With HSE06, we obtain for an O-for-N substitution (site 1 of 4) in HfN₈Zr₇ (#187) (x_O = 4.17%) a density of states within about 0.4 eV of the Fermi level of 0.215 states/eV per atom.
Calculations on AlAu₈Pd₂ (#12) with EAM (force field) (remark: without LO-TO splitting) yield a highest zone-center phonon of 218 cm⁻¹.
With GGA-PBEsol, we obtain for a Ga-for-Si substitution (4-fold site) in Pt₂PuSi₂ (#67) (on 1 of 12 sublattice sites) (remark: not the ground state) a lattice constant a of 5.872 Å, a lattice constant b of 5.928 Å, a lattice constant c of 9.862 Å, a mean distance from the doped site to its 4 nearest neighbours of 2.489 Å and a change in volume per atom of 0.554 %.
Calculations on a sheet of Cl₂PtS₂ (#12) (number of layers: 1) with SevenNet-l3i5+D3(BJ) (machine-learned potential) yield a formation energy of -0.46 eV per atom.
Calculations on C₈Hf₂Nb₃Ta₃ (#12) with GGA-PBEsol yield a density of states within about 0.4 eV of the Fermi level of 0.311 states/eV per atom.
With WC, we obtain for P substituting for N (site 3 of 3) in Ti7C2N5 (R-3m) (20% P) a density of states within about 0.4 eV of the Fermi level of 0.419 states/eV per atom.
With GGA-PBEsol, we obtain for the (110) surface of Pd2Si (Fm-3m) (12.0 Å film) a work function of 4.88 eV. Experimentally, Pd2Si (P-62m) has a work function of 5.1 eV.
Calculations on the (100) surface plane of Cu₂GdGe₂ (#139) (t_film = 8.1 Å) with HSE03 yield a density of states within about 0.2 eV of the Fermi level of 0.417 states/eV per atom, a spin polarisation near the Fermi level of 27.45 % and a largest spin moment on one atom of 7.264 μB.
With SevenNet-l3i5 (machine-learned potential), we obtain for Al₇Nb₆ (#166) a volume of 16.6 Å³ per atom.
Calculations on a neutral Mg vacancy in MgTiPt6 (P4/mmm) (32-atom cell) with HSE06 yield a density of states within about 0.4 eV of the Fermi level of 0.548 states/eV per atom.
With r²SCAN, we obtain for the (010) surface plane of Hf₂N₂TiZr (#38) (t_film = 3.7 Å) a density of states within about 0.2 eV of the Fermi level of 0.865 states/eV per atom.
Calculations on CoInAgCu2 (Cmcm) with WC (remark: doubtful: it includes the strain energy of another functional's geometry) yield a formation energy of 0.14 eV per atom.
Calculations on the (110) surface plane of Pb₃S₃Se₂Sn₂ (#107) (t_film = 5.9 Å) with HSE06 yield an electron affinity of 2.73 eV.
Calculations on Ru2PtCoAl4 (P4/mmm) with GGA-PBEsol yield a volume of 13.0 Å³ per atom.
Calculations on Al₃Y₃Zn₂ (#63) with r²SCAN yield a volume of 21.5 Å³ per atom.
With r²SCAN, we obtain for a neutral Ga interstitial in Hf2In4Ga (P4/mbm) (28-atom cell, from the pure elements) a formation energy of 0.66 eV.